DFT results

skutterudite PrRu4P12 by DFT-r2SCAN (remark: metallic, and in good metals electrons carry most of the heat) → K/μ 1.57, compressional wave velocity 7.47 km/s, sound velocity vT (shear mode) 4.38 km/s, Debye sound velocity vD 4.86 km/s, Debye temperature (ΘD) 580 K, minimum phonon thermal conductivity 1.5 W m-1 K-1
BaIr2GaB (I4mm) by DFT-r2SCAN (remark: metallic, and in good metals electrons carry most of the heat) → K/μ 1.65, compressional wave velocity 3.85 km/s, sound velocity vT (shear mode) 2.23 km/s, Debye sound velocity vD 2.48 km/s, Debye temperature (ΘD) 272 K, minimum phonon thermal conductivity 0.63 W m-1 K-1